Crystal & Symmetry & Case & Theory & Remark & Result & lab value \\
\hline
Ta5VN6 & P-6 & +1% uniaxial strain along [1-100] & rSCAN & - & density of states within about 0.4 eV of the Fermi level 0.157 states/eV per atom & - \\
Ti4HfSe10 & #164 & (0001) in-plane biaxial strain of -3.6%, no out-of-plane cell relaxation & PBE+D3(BJ) & - & density of states within about 0.4 eV of the Fermi level 0.322 states/eV per atom; energy relative to the unstrained cell 26.37 meV/atom; mean in-plane stress, positive in tension -5.725 GPa & - \\
platinum manganese & #123 & +3% equibiaxial strain in (001) & PBEsol & doubtful: the run may have ended in a false, metastable or unconverged electronic or spin state & density of states within about 0.4 eV of the Fermi level 0.526 states/eV per atom; highest zone-centre vibration of the computed cell 230.4 cm⁻¹; largest spin moment on one atom 3.566 μB; energy relative to the unstrained cell 15.11 meV/atom; mean in-plane stress, positive in tension 5.557 GPa & unstrained MnPt (P4/mmm): ordered moment 4.3 μB (for Mn, atomically ordered) \\
pentatungsten trisilicide & #140 & +2% [001] uniaxial strain & PBEsol & - & density of states within about 0.4 eV of the Fermi level 0.578 states/eV per atom; energy relative to the unstrained cell 5.633 meV/atom; uniaxial stress, positive in tension 6.128 GPa & - \\
TaHfC2 & #8 & -3% equibiaxial strain in (001) & PBE & - & density of states within about 0.4 eV of the Fermi level 0.252 states/eV per atom; energy relative to the unstrained cell 46.68 meV/atom; mean in-plane stress, positive in tension -22.16 GPa & - \\
Ti2TaHfO8 & #47 & (001) in-plane biaxial strain of +1%, no out-of-plane cell relaxation & PBEsol & - & density of states within about 0.4 eV of the Fermi level 0.447 states/eV per atom; spin polarisation near the Fermi level 29.46 %; largest spin moment on one atom 0.387 μB; energy relative to the unstrained cell 3.919 meV/atom; mean in-plane stress, positive in tension 5.883 GPa & - \\
Y2Mn2S7 & Fd-3m & spins alternating (001) planes & PBEsol & - & density of states within about 0.4 eV of the Fermi level 0.263 states/eV per atom; largest spin moment on one atom 2.819 μB; energy relative to the ferromagnetic start -25.20 meV per Mn atom & - \\
BiAu & #156 & - & revTPSS & - & density of states within about 0.4 eV of the Fermi level 0.468 states/eV per atom & - \\